Computed values

Na12Sn2Te3 (P-3m1); r2SCAN; density 2.76 g/cm^3; cohesive energy (E_coh) 2.21 eV/atom; density of states at the Fermi level 0.291 per eV per atom
GeMg₃Pd₃Sb₂ (Imm2, #44); PBEsol; ΔEf -0.6 eV/atom
Cl₇Ge₂I (Cm, #8); r2SCAN+D4; theoretical lowest direct bandgap 3.39 eV
BrOTl (R-3m, #166); r2SCAN+rVV10; mean atomic volume 20 Å³ per atom
H₂Hf₂Pt (I4/mmm, #139); r2SCAN; density 14.66 g/cm^3; cohesive energy (E_coh) 5.35 eV/atom; density of states at the Fermi level 0.667 per eV per atom
MoO₄Sc (C2/m, #12); r2SCAN+rVV10; theoretical energy band gap 0.8 eV
CsNaS (P4/nmm, #129); r2SCAN+rVV10; density 3.53 g/cm^3; energy relative to competing phases -48 meV per atom; cohesive energy (E_coh) 2.99 eV/atom
Mg3V2O8 (Cmce); r2SCAN; density 3.52 g/cm^3; energy relative to competing phases -28 meV per atom; cohesive energy (E_coh) 5.70 eV/atom [expt.: density = 3.473 g/cm³ (orthorhombic, calculated from unit cell, X-ray)]
Ba3Mn2Cd4Sb6 (I4/mmm); r2SCAN+rVV10; hole effective mass in the heaviest direction 1.82 m0; separation ΔE between the top valence band and the next lower band at the hole band edge 0.30 eV; minimum interband spacing to the next-higher band over near-edge electron states 0.08 eV; minimum VB1–VB2 splitting over states near the VBM 0.14 eV; energy of the lowest opposite-spin conduction state above the conduction band minimum 0.00 eV; splitting between the spin-up and spin-down valence band maxima 0.00 eV
Ge₂Se₃Zn (R3m, #160); r2SCAN+rVV10; density 5.37 g/cm^3; energy relative to competing phases 75 meV per atom; cohesive energy (E_coh) 3.35 eV/atom
AcCuBi2 (P4/nmm); PBEsol; mean atomic volume 28 Å³ per atom
CdKSb (Pnma, #62); HSE06; theoretical lowest direct bandgap 0.69 eV